First-principles data

a-SiO₂ (4.1 OH/nm²), band of the bend of OH bonded to Si (mixed with the motion of the slab's own bonds; Si-O stretch of OH bonded to Si; the 3rd highest in wavenumber of 4 such; one mode per cell) at the reacting site before the step O-H* + Hf(NEtMe)4 → O-Hf(NEtMe)3* + HNEtMe, 1.5 nm² cell by PBEsol (remark: such values missed their lab check in r2SCAN+rVV10; one small patch, and a learned potential made the glass; less sure, as it couples to atoms that were held) → harmonic wavenumber 853 cm-1
otherwise clean Si(001)-2×1, band of the bend of SiH bonded to Ge and two Si (the lower in wavenumber of 2 such; one mode per cell) at the reacting site before the step H* + Cl* → HCl(g) (at the two atoms of one dimer (Si-H and Ge-Cl)), 2.4 nm² cell by rev-vdW-DF2 → harmonic wavenumber 559 cm-1
β-Si₃N₄(0001) with 6.0 NH₂/nm² and 6.0 NH/nm², band of the antisymmetric Si-N stretch of NH bonded to two Si (one mode per cell) at the reacting site after the step N-H* + SiMe2(NMe2)2 → N-SiMe2(NMe2)* + HNMe2, 1.5 nm² cell by PBEsol (remark: such values missed their lab check in r2SCAN+rVV10; the product may have lower forms) → harmonic wavenumber 960 cm-1
monoclinic HfO₂, Nᵢ-Nᵢ, charge +2, at a 3-fold site of O, C1 symmetry, local vibrational mode: the highest of 4, shared by the defect's N and N by PBEsol at r²SCAN's lattice (remark: its lab check passed, but had no case like this) → harmonic wavenumber 1648 cm-1